Computed values

Task: estimate the SOGGA result for a neutral nickel monovacancy (v_Ni) (next to 12 Ni) in Ni7V [No. 225] (32-atom supercell, Ni-rich conditions).
Answer: formation energy 1.83 eV

Task: estimate the HSE06 result for a (001) film of Hf2O (about 8 Å thick, with Ti for the outermost Hf).
Answer: density of states within about 0.2 eV of the Fermi level 0.623 states/eV per atom